DFT results

| crystal | symmetry | case | functional | remark | result | observed |
|---|---|---|---|---|---|---|
| NaCuNb2S4 | P2/m | - | r2SCAN | - | formation energy -1.20 eV per atom | - |
| Gd4Zr3O12 | P-1 | - | r2SCAN | - | density 6.99 g/cm³; energy above competing phases -25 meV/atom; cohesive energy 7.31 eV/atom | - |
| Nd2O3 | P4/mbm | - | r2SCAN | 4f moments left out | magnetic moment 0.00 μB per atom | - |
| RbMn2SbS | I4mm | - | r2SCAN | - | magnetic moment 0.00 μB per atom | - |
| TiCl3 | P63/mcm | - | PBE | - | formation energy -1.68 eV per atom | TiCl3 (phase not stated): formation enthalpy = -165 kcal/mol (298 K) |
| PtIrO4 | P2/m | - | r2SCAN | - | largest atomic moment 0.36 μB; magnetisation 0.00 T; size of the spin polarisation at Fermi level 0.0 %; lead of parallel spins over the best other order -8 meV per magnetic atom | - |
| Sr2NiRhO6 | I4/m | double counting: following, kelvin: 600 | PBEsol+DMFT at 600 K, paramagnetic | - | paramagnet's gap by DMFT 0.4 eV; paramagnet's largest lasting local moment along one axis by DMFT 2.2 μB; largest instantaneous local moment along one axis by DMFT 2.59 μB | - |
| Cs2GeBr4 | I4/mmm | - | HSEsol | - | theoretical band gap 1.59 eV | - |